freestanding Hf₀.₅Zr₀.₅O₂ membrane with (101) faces and 8 cation layers, derived from the monoclinic P21/c polymorph, alternating Hf and Zr planes, 2 H₂O adsorbed per 41 Å² cell on each surface by one-shot HSE06 on r²SCAN+rVV10 orbitals and geometries (remark: not checked against measurements) → energy relative to the bulk monoclinic (P21/c) phase and free H2O at 0 K 100.0 meV per cation
a free-standing (011) film of 8 cation layers cut from antipolar orthorhombic (Pbca) HfO2, indexed on a 10.0 × 5.2 × 5.0 Å cell, with 6 H2O taken up on each face per 72 Å² cell by LDA on r²SCAN+rVV10 geometries (remark: not checked against measurements) → energy relative to the bulk monoclinic (P21/c) phase and free H2O at 0 K -108.6 meV per cation, energy of the crystal that it was cut from relative to the bulk monoclinic (P21/c) phase 28.9 meV per cation